Relaxed structures from a DFT study of N on O's site near the interface of Al2O3 on GaN(0001)

They can include metastable forms and reference structures, such as a clean host or a free molecule. Learned potentials proposed many of the starting structures, and made any amorphous part.

A periodic cell (Al52Ga75H4N76O78, charge +2, net moment 1 μB), relaxed in r2SCAN:
285
Lattice="11.4785 0 0 -0.4415 11.47 0 -0.3313 -0.3754 23.6772" pbc="T T T"
N 7.858 5.505 0.043
N 0.789 10.098 0.031
N 8.732 2.465 0.103
N 2.521 4.004 0.087
N 10.946 4.799 0.101
N 6.534 0.18 0.229
N 0.331 1.696 0.183
N 4.752 6.269 0.156
N 1.684 7.069 0.241
N 6.963 8.56 0.151
N 3.905 9.373 0.186
N 10.044 7.842 0.278
N 9.15 10.895 0.28
Ga 5.152 1.492 0.665
Ga 2.153 2.195 0.693
Ga 10.468 3.024 0.742
Ga 7.347 3.747 0.661
Ga 4.306 4.478 0.736
Ga 2.539 10.632 0.73
Ga 8.295 0.742 0.836
Ga 1.214 5.25 0.778
Ga 9.575 6.016 0.782
Ga 6.55 6.759 0.761
Ga 3.481 7.579 0.796
Ga 0.339 8.367 0.812
Ga 5.667 9.836 0.815
Ga 10.96 11.346 0.781
Ga 8.684 9.09 0.87
N 5.182 1.448 2.666
N 2.109 2.206 2.67
N 10.499 2.98 2.706
N 7.394 3.736 2.674
N 4.305 4.497 2.707
N 1.224 5.27 2.73
N 9.61 6.024 2.742
N 6.528 6.795 2.728
N 3.436 7.569 2.744
N 2.538 10.629 2.704
N 10.95 11.384 2.732
N 8.284 0.7 2.771
N 0.352 8.339 2.757
N 8.721 9.099 2.8
N 5.647 9.863 2.758
Ga 3.431 0.94 3.336
Ga 0.35 1.705 3.348
Ga 5.641 3.22 3.326
Ga 2.547 3.979 3.346
Ga 4.763 6.277 3.347
Ga 6.507 0.192 3.363
Ga 8.729 2.491 3.361
Ga 10.94 4.754 3.37
Ga 7.842 5.504 3.35
Ga 1.671 7.049 3.377
Ga 10.058 7.809 3.374
Ga 6.957 8.574 3.397
Ga 3.869 9.362 3.359
Ga 0.794 10.12 3.389
Ga 9.178 10.891 3.387
N 6.512 0.19 5.315
N 3.42 0.947 5.299
N 0.344 1.705 5.309
N 8.737 2.476 5.321
N 5.639 3.232 5.292
N 2.538 3.99 5.307
N 10.935 4.755 5.326
N 7.843 5.525 5.305
N 4.754 6.298 5.302
N 1.656 7.05 5.328
N 10.053 7.816 5.326
N 6.959 8.596 5.342
N 3.861 9.367 5.314
N 0.778 10.12 5.335
N 9.179 10.891 5.338
Ga 7.402 3.747 5.95
Ga 4.307 4.511 5.925
Ga 6.522 6.804 5.948
Ga 3.424 7.578 5.939
Ga 11.382 -0.067 5.987
Ga 8.28 0.692 5.963
Ga 5.178 1.458 5.951
Ga 2.097 2.213 5.974
Ga 10.503 2.974 5.977
Ga 1.216 5.265 5.972
Ga 9.604 6.033 5.959
Ga 0.332 8.336 5.969
Ga 8.737 9.104 5.967
Ga 5.626 9.88 5.959
Ga 2.538 10.643 5.97
N -0.081 -0.077 7.939
N 8.284 0.672 7.916
N 5.171 1.456 7.897
N 2.096 2.213 7.933
N 10.52 2.957 7.935
N 7.417 3.743 7.897
N 4.313 4.522 7.869
N 1.211 5.258 7.932
N 9.605 6.026 7.907
N 6.535 6.818 7.892
N 3.418 7.582 7.883
N 0.331 8.332 7.914
N 8.756 9.099 7.914
N 5.624 9.886 7.907
N 2.531 10.645 7.918
Ga 8.744 2.452 8.546
Ga 5.638 3.24 8.508
Ga 4.761 6.312 8.495
Ga 1.657 7.058 8.532
Ga 6.976 8.618 8.521
Ga 3.853 9.366 8.537
Ga 6.505 0.204 8.571
Ga 3.42 0.946 8.6
Ga 0.355 1.681 8.645
Ga 2.572 3.99 8.553
Ga 10.906 4.752 8.582
Ga 7.844 5.532 8.561
Ga 10.058 7.793 8.579
Ga 0.784 10.099 8.598
Ga 9.193 10.883 8.581
N 5.64 3.265 10.425
N 4.766 6.353 10.422
N 6.984 8.667 10.448
N 6.475 0.242 10.522
N 8.755 2.446 10.477
N 2.606 4.006 10.507
N 10.876 4.75 10.549
N 7.815 5.541 10.516
N 1.644 7.046 10.473
N 10.054 7.762 10.523
N 3.832 9.382 10.476
N 0.795 10.055 10.548
N 9.218 10.887 10.52
N 3.391 0.956 10.555
N 0.36 1.655 10.633
Ga 7.407 3.724 11.042
Ga 1.212 5.24 11.01
Ga 4.385 4.579 11.089
Ga 6.506 6.871 11.086
Ga 3.423 7.603 11.069
Ga 8.764 9.117 11.109
Ga 5.619 9.907 11.07
Ga 8.277 0.673 11.185
Ga 5.139 1.542 11.188
Ga 10.489 2.943 11.169
Ga 0.319 8.282 11.202
Ga 2.521 10.64 11.207
Ga -0.076 -0.169 11.307
Ga 2.121 2.261 11.26
Ga 9.542 6.028 11.292
H 8.329 0.567 12.715
O 6.572 7.387 12.846
O 7.38 3.322 12.853
O 4.92 4.785 12.881
O 1.148 5.195 12.854
N 3.308 7.129 12.899
O 9.082 8.936 12.921
O 5.268 9.865 12.878
O 4.807 1.986 12.954
O 1.854 2.614 13.074
O 10.437 3.061 13.076
O 9.033 6.111 13.12
O 0.331 7.997 13.101
O -0.257 10.759 13.088
O 2.549 10.835 13.087
Al 1.522 6.765 13.592
Al 5.709 3.322 13.68
Al 8.167 7.637 13.7
Al 8.798 2.89 13.864
Al 0.496 3.813 13.89
Al 5.391 8.339 13.916
Al 4.142 10.812 13.946
Al 4.039 5.767 14.147
Al 10.592 9.207 14.063
Al 1.125 11.198 14.302
Al 2.822 2.511 14.574
O 8.649 1.329 14.732
O -0.335 5.104 14.9
Al 9.401 5.695 14.898
O 6.978 8.622 14.879
O 5.544 0.387 14.979
O 4.038 3.907 14.977
O 2.419 6.141 14.997
O 5.117 6.847 15.023
O 4.181 9.319 14.962
O 9.659 7.613 15.09
O 0.406 0.816 15.17
O 3.054 0.817 15.186
O 6.549 2.971 15.239
O 8.901 3.992 15.171
O 0.742 9.681 15.234
O 9.456 10.236 15.202
Al 10.136 0.495 15.373
O 1.366 3.177 15.431
Al 7.011 1.156 15.566
O 7.524 5.944 15.61
Al 7.991 9.633 15.967
Al 6.527 7.297 16.169
Al 7.446 4.224 16.276
Al 4.497 0.826 16.463
Al 0.602 1.975 16.64
O 7.28 11.097 16.551
Al -0.212 5.004 16.651
Al 2.275 6.455 16.701
Al 4.009 9.102 16.678
Al 4.339 4.032 16.753
O 10.313 1.387 16.867
O 2.493 8.201 16.904
Al 0.96 9.208 16.913
O 9.67 5.796 16.965
Al 9.644 7.582 17.024
O 7.98 8.251 17.092
O 6.125 1.407 17.178
O 3.819 2.403 17.196
O 0.644 6.377 17.202
O 5.296 8.017 17.348
O 5.921 4.584 17.369
O 10.762 8.92 17.42
O 3.942 10.732 17.418
O 3.231 5.225 17.527
O -0.101 3.499 17.551
O 8.47 3.795 17.777
Al 9.571 2.46 18.032
Al 7.149 0.371 18.066
O 1.535 1.406 18.109
O 1.562 9.902 18.497
Al 9.041 5.345 18.694
O 8.476 1.197 18.772
Al 3.241 2.314 18.88
O 9.708 7.226 18.993
Al 5.064 7.677 19.079
Al 10.257 9.295 19.113
Al 1.514 0.003 19.23
Al 5.886 4.649 19.201
O 5.888 10.795 19.224
Al 4.074 10.665 19.332
O -0.64 11.018 19.314
Al 0.283 3.453 19.416
O 2.105 3.66 19.372
Al 2.938 5.297 19.431
O 3.744 8.824 19.419
O 8.668 10.123 19.357
O 10.552 2.173 19.535
O 10.668 4.934 19.508
O 4.658 6.021 19.5
O 1.72 6.646 19.541
O 3.399 0.628 19.588
O 4.772 3.289 19.636
Al 9.843 0.493 19.678
O 7.525 5.216 19.71
Al 1.944 8.455 19.655
Al -0.17 6.656 19.768
O 6.497 8.103 19.937
Al 7.094 9.703 19.864
O 0.119 8.508 20.061
O 1.573 -0.249 21.144
O 6.705 2.072 21.346
O 0.526 3.603 21.335
O 3.048 5.108 21.333
O 3.979 10.638 21.319
O 9.304 0.629 21.417
Al 5.216 2.939 21.513
O 5.807 4.753 21.54
O 10.802 6.337 21.546
O 2.035 8.684 21.477
O 3.417 2.285 21.582
O 8.942 3.858 21.584
Al 7.597 5.134 21.632
O 7.225 9.767 21.638
Al 3.173 0.469 21.662
O 8.019 6.923 21.73
O 10.025 9.272 21.733
Al 0.468 9.608 21.744
O 4.829 7.656 21.754
Al 8.33 2.133 21.876
Al 2.227 3.622 21.865
Al 10.595 4.537 21.866
Al 6.63 8.074 21.875
Al 4.486 5.9 21.952
Al 3.665 9.021 21.999
Al 9.636 7.529 22.115
Al 8.755 10.479 22.131
H -0.016 1.301 22.838
H 6.234 -0.22 22.884
H 1.343 6.719 22.896
N 3.09 0.514 23.656
N 5.259 2.869 23.66

A periodic cell (Al52Ga75H4N76O78, charge +2, net moment 1 μB), relaxed in r2SCAN:
285
Lattice="11.4785 0 0 -0.4415 11.47 0 -0.3313 -0.3754 23.6772" pbc="T T T"
N 7.867 5.506 0.041
N 0.8 10.099 0.035
N 8.743 2.468 0.107
N 2.53 4.012 0.081
N 10.957 4.797 0.112
N 6.544 0.183 0.229
N 0.341 1.697 0.186
N 4.758 6.272 0.157
N 1.691 7.071 0.245
N 6.971 8.562 0.151
N 3.912 9.375 0.182
N 10.051 7.843 0.289
N 9.159 10.899 0.283
Ga 5.162 1.495 0.663
Ga 2.163 2.201 0.691
Ga 7.357 3.748 0.662
Ga 4.316 4.479 0.737
Ga 2.549 10.636 0.731
Ga 8.304 0.743 0.839
Ga 10.479 3.021 0.751
Ga 1.226 5.252 0.785
Ga 9.583 6.015 0.788
Ga 6.559 6.76 0.76
Ga 3.49 7.582 0.799
Ga 0.348 8.368 0.819
Ga 5.674 9.838 0.813
Ga 10.971 11.347 0.786
Ga 8.691 9.094 0.875
N 5.193 1.446 2.663
N 2.12 2.205 2.67
N 10.511 2.978 2.713
N 7.405 3.734 2.673
N 4.315 4.495 2.707
N 1.236 5.269 2.735
N 9.622 6.021 2.746
N 6.538 6.793 2.727
N 3.446 7.567 2.745
N 2.548 10.627 2.704
N 10.962 11.381 2.736
N 8.295 0.698 2.773
N 0.363 8.336 2.761
N 8.732 9.097 2.804
N 5.657 9.861 2.757
Ga 3.441 0.938 3.335
Ga 5.651 3.218 3.324
Ga 2.558 3.978 3.349
Ga 4.773 6.276 3.347
Ga 6.518 0.189 3.361
Ga 0.363 1.702 3.352
Ga 8.739 2.489 3.362
Ga 10.952 4.752 3.376
Ga 7.852 5.502 3.35
Ga 1.683 7.047 3.382
Ga 10.069 7.807 3.379
Ga 6.967 8.572 3.396
Ga 3.879 9.36 3.361
Ga 0.805 10.116 3.393
Ga 9.19 10.889 3.39
N 6.526 0.183 5.313
N 3.431 0.939 5.298
N 0.356 1.696 5.314
N 8.75 2.471 5.321
N 5.651 3.225 5.288
N 2.548 3.984 5.311
N 10.95 4.75 5.332
N 7.857 5.519 5.305
N 4.766 6.292 5.303
N 1.669 7.044 5.333
N 10.069 7.81 5.332
N 6.973 8.591 5.34
N 3.873 9.36 5.316
N 0.791 10.11 5.339
N 9.193 10.884 5.341
Ga 5.191 1.45 5.946
Ga 7.414 3.742 5.946
Ga 4.319 4.503 5.922
Ga 6.536 6.799 5.944
Ga 3.436 7.572 5.944
Ga -0.082 -0.078 5.992
Ga 8.293 0.685 5.96
Ga 2.111 2.205 5.974
Ga 10.516 2.967 5.978
Ga 1.23 5.262 5.981
Ga 9.618 6.028 5.962
Ga 0.347 8.327 5.981
Ga 8.751 9.096 5.971
Ga 5.639 9.874 5.958
Ga 2.55 10.634 5.973
N -0.062 -0.096 7.946
N 8.302 0.662 7.911
N 5.186 1.443 7.891
N 2.111 2.199 7.934
N 10.534 2.947 7.936
N 7.429 3.734 7.891
N 4.326 4.508 7.864
N 1.228 5.253 7.946
N 9.62 6.018 7.91
N 6.552 6.809 7.885
N 3.431 7.573 7.888
N 0.351 8.315 7.929
N 8.774 9.087 7.918
N 5.64 9.876 7.903
N 2.542 10.63 7.92
Ga 8.754 2.443 8.539
Ga 5.652 3.227 8.501
Ga 4.778 6.3 8.485
Ga 6.99 8.607 8.522
Ga 3.872 9.356 8.545
Ga 6.523 0.193 8.567
Ga 3.437 0.927 8.596
Ga 0.367 1.665 8.639
Ga 2.587 3.977 8.551
Ga 10.919 4.744 8.584
Ga 7.857 5.522 8.558
Ga 1.68 7.051 8.564
Ga 10.076 7.783 8.591
Ga 0.802 10.078 8.62
Ga 9.207 10.872 8.582
N 5.653 3.246 10.417
N 4.788 6.326 10.398
N 6.997 8.655 10.446
N 6.496 0.235 10.512
N 3.411 0.928 10.547
N 8.76 2.437 10.469
N 2.62 3.981 10.507
N 7.828 5.526 10.512
N 1.677 7.029 10.521
N 10.074 7.749 10.537
N 3.853 9.37 10.473
N 9.233 10.876 10.522
N 0.368 1.634 10.627
N 10.888 4.74 10.55
N 0.815 10.018 10.577
Ga 7.414 3.713 11.041
Ga 1.235 5.223 11.014
Ga 10.491 2.927 11.143
Ga 4.4 4.562 11.073
Ga 6.515 6.857 11.08
Ga 3.453 7.576 11.101
Ga 8.775 9.107 11.108
Ga 5.632 9.901 11.08
Ga 8.29 0.663 11.184
Ga 5.156 1.525 11.185
Ga 2.139 2.225 11.229
Ga 2.547 10.614 11.225
Ga 9.544 6.017 11.29
Ga 0.339 8.239 11.261
Ga -0.501 11.275 11.31
H 8.354 0.583 12.714
O 1.117 5.053 12.839
O 6.599 7.346 12.841
O 4.813 1.979 12.947
O 7.38 3.335 12.857
O 4.91 4.768 12.867
N 3.884 7.342 12.895
O 9.08 8.953 12.925
O 5.365 9.936 12.889
O 1.856 2.496 13.059
O 10.422 3.005 13.069
O 9.054 6.121 13.133
O -0.231 10.72 13.089
O 2.586 10.837 13.106
O 0.246 7.873 13.159
Al 5.691 3.326 13.692
Al 8.154 7.656 13.684
Al 0.51 3.623 13.802
Al 5.304 8.289 13.846
Al 8.779 2.889 13.879
Al 4.203 10.814 13.937
Al 0.854 6.399 13.95
Al 4.038 5.844 14.055
Al 10.579 9.211 14.082
Al 1.144 11.185 14.313
Al 2.844 2.485 14.559
O 8.645 1.33 14.748
O -0.283 5.239 14.825
O 2.403 6.219 14.819
Al 9.35 5.726 14.926
O 6.963 8.585 14.866
O 5.522 0.443 14.991
O 4.05 3.847 14.953
O 4.245 9.355 14.976
O 5.102 6.763 15.127
O 9.67 7.624 15.099
O 0.399 0.815 15.156
O 3.024 0.822 15.229
O 6.599 2.989 15.228
O 8.984 3.997 15.183
O 0.726 9.669 15.237
O 9.437 10.24 15.212
Al 10.133 0.495 15.382
O 1.343 3.185 15.376
Al 7.01 1.163 15.577
O 7.559 5.934 15.629
Al 7.957 9.623 15.948
Al 6.514 7.285 16.158
Al 7.466 4.22 16.285
Al 4.491 0.85 16.478
O 7.253 11.089 16.549
Al 0.615 1.98 16.631
Al -0.158 5.05 16.633
Al 2.388 6.515 16.561
Al 4.357 4.047 16.719
Al 4.068 9.151 16.679
O 10.325 1.421 16.858
O 2.564 8.239 16.878
Al 0.982 9.165 16.902
O 9.729 5.815 16.954
O 0.722 6.478 16.967
Al 9.646 7.606 17.028
O 7.985 8.255 17.088
O 6.138 1.434 17.188
O 3.829 2.428 17.207
O 5.938 4.574 17.367
O 5.333 8.061 17.364
O 10.776 8.924 17.43
O 3.964 10.764 17.442
O -0.039 3.542 17.518
O 3.234 5.253 17.454
O 8.496 3.819 17.774
Al 9.564 2.466 18.029
Al 7.146 0.375 18.069
O 1.54 1.416 18.102
O 1.564 9.893 18.49
Al 9.063 5.363 18.693
O 8.486 1.198 18.761
Al 3.273 2.336 18.895
O 9.712 7.224 18.991
Al 5.074 7.691 19.078
Al 10.276 9.326 19.109
Al 1.533 0.009 19.215
Al 5.893 4.654 19.196
O 5.902 10.805 19.241
O 2.127 3.687 19.347
Al 4.087 10.676 19.348
O -0.627 11.043 19.305
Al 0.304 3.474 19.395
Al 2.929 5.331 19.387
O 3.75 8.832 19.433
O 8.684 10.134 19.366
O 10.562 2.201 19.513
O 10.7 4.959 19.476
O 4.654 6.028 19.459
O 1.683 6.659 19.48
O 3.402 0.638 19.59
O 4.796 3.286 19.643
Al 1.945 8.464 19.65
Al 9.856 0.511 19.679
O 7.538 5.22 19.705
Al -0.185 6.677 19.807
O 6.506 8.107 19.945
Al 7.109 9.706 19.866
O 0.114 8.523 20.076
O 1.582 -0.253 21.141
O 6.722 2.085 21.347
O 0.539 3.62 21.32
O 3.042 5.14 21.31
O 3.981 10.646 21.322
O 9.322 0.641 21.417
Al 5.23 2.946 21.517
O 5.81 4.769 21.531
O 2.039 8.672 21.474
O 3.42 2.3 21.575
O 8.958 3.865 21.582
Al 7.605 5.14 21.63
O 10.796 6.336 21.559
O 7.237 9.774 21.641
Al 3.173 0.478 21.664
O 8.026 6.928 21.732
O 10.03 9.277 21.748
O 4.835 7.657 21.75
Al 0.476 9.609 21.751
Al 8.344 2.141 21.884
Al 2.238 3.645 21.859
Al 10.608 4.533 21.888
Al 6.637 8.08 21.878
Al 4.485 5.906 21.956
Al 3.669 9.022 21.993
Al 9.636 7.538 22.132
Al 8.765 10.489 22.134
H -0.009 1.301 22.841
H 6.246 -0.219 22.884
H 1.353 6.721 22.901
N 3.098 0.519 23.654
N 5.268 2.873 23.656

A periodic cell (Al52Ga75H4N76O78, charge +3), relaxed in r2SCAN:
285
Lattice="11.4785 0 0 -0.4415 11.47 0 -0.3313 -0.3754 23.6772" pbc="T T T"
N 5.6 3.24 0.033
N 0.791 10.099 0.032
N 8.734 2.466 0.109
N 2.525 4.005 0.088
N 10.947 4.799 0.097
N 7.861 5.505 0.061
N 6.538 0.178 0.234
N 0.334 1.696 0.183
N 4.754 6.27 0.165
N 1.686 7.07 0.241
N 6.966 8.558 0.157
N 3.908 9.375 0.186
N 10.046 7.842 0.281
N 9.152 10.895 0.281
Ga 5.153 1.483 0.672
Ga 2.156 2.196 0.693
Ga 10.475 3.026 0.739
Ga 7.355 3.745 0.67
Ga 4.305 4.48 0.74
Ga 2.54 10.633 0.727
Ga 8.299 0.739 0.838
Ga 1.216 5.252 0.773
Ga 9.582 6.018 0.783
Ga 6.551 6.758 0.766
Ga 3.482 7.583 0.796
Ga 0.342 8.369 0.81
Ga 5.669 9.833 0.816
Ga 10.963 11.346 0.779
Ga 8.687 9.091 0.871
N 5.186 1.449 2.676
N 2.113 2.209 2.672
N 10.504 2.984 2.706
N 7.4 3.74 2.688
N 4.308 4.5 2.718
N 1.228 5.273 2.729
N 9.615 6.027 2.747
N 6.531 6.799 2.736
N 3.439 7.573 2.746
N 2.541 10.632 2.704
N 10.954 11.387 2.732
N 8.288 0.703 2.775
N 0.355 8.342 2.757
N 8.725 9.102 2.804
N 5.651 9.866 2.762
Ga 3.433 0.942 3.339
Ga 0.355 1.706 3.348
Ga 5.644 3.222 3.328
Ga 2.548 3.982 3.348
Ga 4.764 6.282 3.348
Ga 6.514 0.192 3.365
Ga 8.739 2.49 3.363
Ga 10.946 4.755 3.371
Ga 7.849 5.509 3.354
Ga 1.674 7.051 3.375
Ga 10.064 7.812 3.376
Ga 6.962 8.578 3.398
Ga 3.872 9.366 3.359
Ga 0.798 10.122 3.388
Ga 9.185 10.893 3.387
N 6.517 0.193 5.319
N 3.423 0.95 5.301
N 0.347 1.709 5.31
N 8.743 2.48 5.324
N 5.643 3.236 5.298
N 2.541 3.995 5.312
N 10.94 4.759 5.328
N 7.846 5.529 5.313
N 4.757 6.301 5.306
N 1.659 7.054 5.328
N 10.057 7.819 5.33
N 6.963 8.598 5.347
N 3.865 9.371 5.315
N 0.782 10.123 5.336
N 9.183 10.894 5.34
Ga 7.408 3.748 5.949
Ga 4.309 4.514 5.924
Ga 6.524 6.807 5.947
Ga 3.425 7.583 5.934
Ga 11.387 -0.063 5.986
Ga 8.286 0.694 5.962
Ga 5.181 1.458 5.95
Ga 2.1 2.216 5.975
Ga 10.51 2.978 5.98
Ga 1.22 5.272 5.975
Ga 9.612 6.037 5.961
Ga 0.338 8.34 5.971
Ga 8.742 9.107 5.968
Ga 5.629 9.882 5.958
Ga 2.541 10.646 5.97
N -0.077 -0.073 7.94
N 8.291 0.674 7.916
N 5.178 1.457 7.898
N 2.101 2.215 7.934
N 10.527 2.963 7.939
N 7.424 3.743 7.897
N 4.318 4.525 7.872
N 1.218 5.265 7.937
N 9.612 6.029 7.908
N 6.536 6.818 7.897
N 3.423 7.585 7.879
N 0.339 8.334 7.918
N 8.762 9.101 7.916
N 5.63 9.886 7.907
N 2.537 10.648 7.916
Ga 8.753 2.454 8.543
Ga 5.644 3.241 8.504
Ga 4.757 6.317 8.488
Ga 1.668 7.064 8.542
Ga 6.981 8.619 8.522
Ga 3.857 9.368 8.537
Ga 6.513 0.202 8.562
Ga 3.423 0.947 8.601
Ga 0.361 1.683 8.649
Ga 2.573 3.992 8.555
Ga 10.914 4.758 8.59
Ga 7.852 5.532 8.559
Ga 10.066 7.795 8.581
Ga 0.79 10.104 8.598
Ga 9.2 10.884 8.578
N 5.65 3.261 10.419
N 4.774 6.343 10.42
N 6.991 8.66 10.448
N 6.486 0.232 10.515
N 8.766 2.44 10.479
N 2.611 4.005 10.506
N 7.828 5.537 10.509
N 1.666 7.053 10.484
N 10.064 7.763 10.523
N 3.837 9.373 10.469
N 0.801 10.06 10.545
N 9.226 10.884 10.522
N 3.399 0.954 10.553
N 0.369 1.655 10.636
N 10.888 4.756 10.555
Ga 7.417 3.724 11.039
Ga 1.224 5.249 11.024
Ga 4.387 4.569 11.089
Ga 6.515 6.859 11.081
Ga 3.437 7.599 11.115
Ga 8.769 9.112 11.114
Ga 5.621 9.896 11.078
Ga 8.284 0.667 11.168
Ga 5.152 1.531 11.177
Ga 10.503 2.948 11.173
Ga 0.327 8.289 11.201
Ga 2.527 10.635 11.21
Ga -0.068 -0.169 11.315
Ga 2.129 2.261 11.268
Ga 9.55 6.033 11.303
H 8.328 0.53 12.709
O 7.403 3.321 12.845
O 6.533 7.351 12.835
O 4.854 1.956 12.943
O 4.931 4.755 12.87
O 1.194 5.247 12.864
O 9.072 8.918 12.921
O 5.253 9.849 12.871
N 3.475 7.237 12.961
O 1.871 2.642 13.076
O 10.457 3.085 13.07
O 9.019 6.119 13.117
O 0.379 8.015 13.088
O -0.264 10.755 13.09
O 2.547 10.842 13.085
Al 1.65 6.843 13.55
Al 5.732 3.306 13.668
Al 8.112 7.636 13.697
Al 5.219 8.233 13.848
Al 8.822 2.904 13.858
Al 0.515 3.859 13.89
Al 4.145 10.795 13.938
Al 4.047 5.737 14.142
Al 10.587 9.183 14.076
Al 1.123 11.189 14.306
Al 2.805 2.514 14.595
O 8.656 1.324 14.691
O -0.346 5.101 14.904
Al 9.404 5.712 14.892
O 6.937 8.606 14.854
O 5.542 0.381 14.968
O 4.037 3.895 14.969
O 2.432 6.141 14.983
O 4.154 9.317 14.968
O 5.113 6.788 15.064
O 9.676 7.621 15.086
O 0.408 0.812 15.173
O 3.051 0.821 15.187
O 6.564 2.967 15.229
O 8.905 3.999 15.17
O 0.737 9.674 15.236
O 9.443 10.231 15.189
Al 10.136 0.487 15.364
O 1.355 3.187 15.436
Al 7.016 1.153 15.553
O 7.538 5.955 15.595
Al 7.959 9.627 15.926
Al 6.516 7.305 16.147
Al 7.451 4.235 16.269
Al 4.495 0.826 16.457
O 7.28 11.105 16.528
Al 0.587 1.98 16.637
Al 4.338 4.039 16.742
Al -0.216 5.006 16.652
Al 2.279 6.453 16.689
Al 4.006 9.105 16.685
O 10.296 1.4 16.85
O 2.491 8.198 16.91
Al 0.96 9.205 16.916
O 9.67 5.808 16.971
Al 9.636 7.596 17.013
O 7.974 8.263 17.074
O 6.123 1.408 17.164
O 3.817 2.408 17.183
O 0.654 6.366 17.207
O 5.923 4.588 17.349
O 5.297 8.028 17.348
O 10.763 8.92 17.424
O 3.94 10.739 17.419
O 3.232 5.224 17.525
O -0.109 3.501 17.557
O 8.466 3.805 17.777
Al 9.563 2.466 18.031
Al 7.147 0.368 18.052
O 1.533 1.412 18.108
O 1.565 9.906 18.499
Al 9.041 5.357 18.694
O 8.469 1.197 18.767
Al 3.214 2.307 18.852
O 9.703 7.231 19.003
Al 5.067 7.68 19.074
Al 10.253 9.294 19.114
Al 1.51 0.003 19.231
Al 5.888 4.658 19.168
O 5.888 10.799 19.219
Al 4.073 10.67 19.329
O -0.644 11.021 19.311
Al 0.278 3.453 19.417
O 2.106 3.659 19.377
Al 2.937 5.302 19.426
O 3.747 8.827 19.425
O 8.667 10.126 19.369
O 10.546 2.173 19.534
O 10.661 4.934 19.524
O 4.663 6.021 19.497
O 1.719 6.648 19.547
O 3.396 0.638 19.592
O 4.784 3.292 19.619
Al 9.837 0.492 19.676
O 7.517 5.216 19.709
Al 1.946 8.457 19.655
Al -0.17 6.661 19.769
O 6.497 8.103 19.941
Al 7.089 9.706 19.865
O 0.119 8.514 20.064
O 1.574 -0.244 21.147
O 0.527 3.598 21.338
O 3.052 5.109 21.332
O 3.983 10.643 21.319
O 9.299 0.631 21.419
O 6.695 2.067 21.372
Al 5.208 2.947 21.453
O 2.036 8.687 21.479
O 3.437 2.293 21.594
O 8.936 3.857 21.588
O 5.805 4.745 21.562
Al 7.594 5.13 21.621
O 10.806 6.341 21.552
O 7.221 9.767 21.644
Al 3.177 0.472 21.656
O 8.016 6.915 21.738
O 10.024 9.271 21.739
Al 0.468 9.608 21.739
O 4.831 7.653 21.761
Al 8.333 2.132 21.879
Al 2.229 3.624 21.861
Al 10.595 4.54 21.853
Al 6.63 8.072 21.872
Al 4.487 5.899 21.956
Al 3.668 9.023 21.993
Al 9.636 7.529 22.114
Al 8.753 10.478 22.128
H -0.009 1.302 22.837
H 6.236 -0.222 22.888
H 1.346 6.723 22.896
N 3.094 0.516 23.658
